DFT (PBEsol) gives the point defect v$_\text{N}$ (q = 0) (next to 3 Nb and 3 V) in Nb$_{2}$V$_{2}$CN$_{3}$ (Imm2) (32-atom cell, from the pure elements) a formation enthalpy of 3.48 eV. DFT (r2SCAN) gives a neutral S vacancy in Pt3Bi2S2 (I213) (28-atom cell, from the pure elements) (remark: doubtful: it includes the strain energy of another functional's geometry) a formation enthalpy of 2.01 eV. MACE-MPA-0+D3(BJ) (machine-learned potential) predicts that the point defect V$_\text{O}$ (q = 0) (site 1 of 3) in Ba$_{3}$Si$_{6}$N$_{4}$O$_{9}$ (P3) (44-atom cell, from the pure elements) has a formation enthalpy of 6.24 eV. r2SCAN+rVV10 predicts that the point defect V$_\text{P}$ (q = 0) (site 4 of 6) in ordered Ta$_{0.5}$Nb$_{0.5}$P (Cm) (36-atom cell, from the pure elements) (remark: doubtful: it includes the strain energy of another functional's geometry) has a formation enthalpy of 4.62 eV. PET-MAD-S 1.6 (machine-learned potential) gives the point defect V$_\text{Ru}$ (q = 0) in orthorhombic ruthenium diboride (24-atom cell, Ru-rich) a formation enthalpy of 4.71 eV. PET-OMat-S (machine-learned potential) gives the point defect Si$_\text{C}$ (q = 0) (next to 3 Mo and 1 Si) in MoSi$_{2}$C$_{3}$ (P3m1) (24-atom cell, from the pure elements) a formation enthalpy of 1.37 eV. PW91 predicts that the point defect V$_\text{O}$ (q = 0) (site 4 of 5) in ordered Mg$_{0.4}$Zn$_{0.6}$O (R3m) (30-atom cell, from the pure elements) (remark: doubtful: it includes the strain energy of another functional's geometry) has a formation enthalpy of 4.57 eV. DFT (r2SCAN) predicts that the point defect C$_\text{i}$ (q = 0) in 4H-silicon carbide (72-atom cell, Si-rich) has a formation enthalpy of 7.33 eV. PW91 gives the point defect Al$_\text{Ga}$ (q = 0) (site 3 of 3) in ordered Ga$_{1.5}$Al$_{0.5}$O$_{3}$ (R3) (40-atom cell, from the pure elements) (remark: doubtful: it includes the strain energy of another functional's geometry) a formation enthalpy of -2.90 eV. revTPSS predicts that a neutral In-on-Sb antisite in In3As2Sb (P3m1) (24-atom cell, from the pure elements) (remark: doubtful: it includes the strain energy of another functional's geometry) has a formation enthalpy of 1.13 eV. DFT (LDA) predicts that the point defect V$_\text{Se}$ (q = 0) (site 2 of 3) in Bi$_{2}$Sb$_{2}$Se$_{3}$Te$_{3}$ (Cm) (30-atom cell, from the pure elements) (remark: doubtful: it includes the strain energy of another functional's geometry) has a formation enthalpy of 2.26 eV. PBE+D3(BJ) predicts that a neutral S vacancy in Sn2S3Te (R-3m) (24-atom cell, from the pure elements) (remark: doubtful: it includes the strain energy of another functional's geometry) has a formation enthalpy of 1.45 eV.